wurtzite aluminium nitride (space group P63mc), oxygen substituting for nitrogen complexed with scandium substituting for aluminum, charge 0, spin 1/2, about C1 symmetry, nucleus: N with 4 Al at 1.87 to 1.90 Å, 3.57 Å from the atom with the most spin by r2SCAN on HSE06 geometries (remark: the sign means little, as η is near 1) -> quadrupole coupling eQVzz/h of ¹⁴N -0.17 MHz
beta-Si3N4 (space group P63/m), Al on Si's site next to Si on N's site, charge +1, spin 1/2, on the N site with 3 Si at a mean 1.73 Å, about C1 symmetry, nucleus: N with 2 Si at 1.70 to 1.71 Å and 1 Al at 1.78 Å, 2.94 Å from the atom with the most spin by DFT-HSE06 (remark: this charge is never the stable one; the sign means little, as η is near 1) -> quadrupole coupling eQVzz/h of ¹⁴N 1.25 MHz, field-gradient asymmetry η 0.91
wurtzite GaN (space group P63mc), Mn on Ga's site next to Sc on Ga's site, charge -1, spin 5/2, about Cs symmetry, nucleus: N with 3 Ga at 1.90 to 1.91 Å and 1 Mn at 2.07 Å, 2.07 Å from the atom with the most spin by r2SCAN on HSE06 geometries -> quadrupole coupling eQVzz/h of ¹⁴N -1.46 MHz, net spin on the atom (in its Voronoi cell) 0.074 electrons
h-BN (space group P63/mmc), C on B's site next to Mg on B's site, at the measured lattice, charge +1, spin 1/2, about C1 symmetry, nucleus: N with 3 B at 1.45 to 1.46 Å, 2.41 Å from the atom with the most spin by PBEsol on HSE06 geometries (remark: the sign means little, as η is near 1) -> quadrupole coupling eQVzz/h of ¹⁴N 0.19 MHz